Computed values

hybrid DFT (HSE06) predicts that Pb2SrSe3 in Immm has a mass per unit volume of 6.833 g cm⁻³, an average nearest-neighbor distance ⟨dNN⟩ of 3.098 Å and a mean bond length at the Se site for 6-fold coordination of 3.105 Å.
DFT (r2SCAN) gives ordered La2CoSi0.5Ge1.5 in Cm a mass per unit volume of 6.646 g cm⁻³, an average nearest-neighbor distance ⟨dNN⟩ of 2.652 Å, an a-axis lattice constant of 11.20 Å, a b of 4.177 Å, a unit-cell edge length c of 11.03 Å and an angle between the a and c axes of the conventional cell of 117.1 °.
DFT (r2SCAN) gives Co16NbTi in C2/m (remark: doubtful) a mass per unit volume of 8.796 g cm⁻³, an average nearest-neighbor distance ⟨dNN⟩ of 2.429 Å, an a-axis lattice constant of 8.370 Å, a b of 7.577 Å, a unit-cell edge length c of 7.130 Å and an angle between the a and c axes of the conventional cell of 115.2 °.
hybrid DFT (HSE06) predicts that KMgSbBr6 in P312 has a mass per unit volume of 3.433 g cm⁻³, an average nearest-neighbor distance ⟨dNN⟩ of 2.777 Å, an a-axis lattice constant of 7.116 Å, a unit-cell edge length c of 7.332 Å and a mean bond length at the Br site for 2-fold coordination of 2.751 Å.